DFT results

Q: What does DFT (r2SCAN) give for ordered Zr₀.₅Ti₀.₅O₂ [I4̄m2] (-1% biaxial strain in the (001) plane)?
A: The average electron effective mass is 0.83 m0.

Task: estimate the DFT-PBEsol result for ScNbO4 [Cmmm] (+3.6% shear strain between [100] and [001]).
Answer: average electron effective mass 0.82 m0

Q: What does DFT-PBEsol give for Pb₃Zr₂O₇ [I4/mmm]?
A: The average electron effective mass is 0.40 m0.

Task: estimate the DFT-PBEsol result for LaYAl₂O₆ [P4/mmm] (at 20 GPa).
Answer: average electron effective mass 0.46 m0

Q: What does DFT-PBEsol give for double perovskite Ba₂ZnMoO₆ (-0.75% biaxial strain in the (001) plane) (remark: doubtful)?
A: The average electron effective mass is 1.41 m0.

Q: What does DFT-PBEsol give for Cs₂TeCl₃Br₃ [R3m] (remark: doubtful)?
A: The average electron effective mass is 0.50 m0.

Task: estimate the DFT (r2SCAN) result for rutile-type CaCl₂ (at 6 GPa).
Answer: average electron effective mass 0.79 m0

Q: What does DFT-PBEsol give for Ge5SSe2Te2 [Cm]?
A: The average electron effective mass is 0.12 m0.